Calculated properties

GaSe (P63/mmc) was studied in rSCAN, where its density of states N(E) averaged over approximately EF ± 0.2 eV equals 0.285 states/eV per atom and its mean Fermi velocity ⟨vF⟩ equals 8.355 10⁵ m/s.

Sulfur substituting for phosphorus in a sheet of BP (1 in 16) was studied in DFT-r2SCAN, where its largest local magnetic moment (spin contribution) equals 0.067 Bohr magnetons.

A neutral Mn-on-Ni antisite (next to 4 Mn and 8 Ni) in MnCoNi6 (P4/mmm) (32-atom cell) was studied in DFT-PBEsol, where its density of states N(E) averaged over approximately EF ± 0.4 eV equals 1.269 states/eV per atom, its spin polarisation near the Fermi level equals -37.26 %, its net spin magnetic moment per cell equals 35.94 Bohr magnetons and its largest local magnetic moment (spin contribution) equals 3.088 Bohr magnetons.

Within DFT-r2SCAN, Bi substituting for Sn in SnSiO4 (Cmmm) (1 in 8) is found to have a largest local magnetic moment (spin contribution) of 0.136 Bohr magnetons.